{"compound": "Ge in Si(001) at +1% strain under H at Δμ = −0.6 eV", "method": "VASP (PBE)", "surface energy γ [J/m²]": 0.875, "clearing potential Δμ_clear [eV]": -0.954, "average surface stress τ_avg [N/m]": 0.487, "distance to the nearest phase boundary [eV]": 0.35, "segregation energy E_seg [eV]": -0.0377}
{"compound": "Ga-doped Si(001) with −2.3% applied strain in Sb ambient (Δμ_Sb = −0.02 eV)", "method": "DFT-r2SCAN", "surface energy γ [J/m²]": 0.339, "clearing potential Δμ_clear [eV]": -1.01, "distance to the nearest phase boundary [eV]": 0.99, "segregation energy E_seg [eV]": -0.355}